compound	symmetry	case	theory	substitution energy [eV]
MgB4	Pnma	Cd substituting for B (4-fold site), 1 in 32	r²SCAN	5.70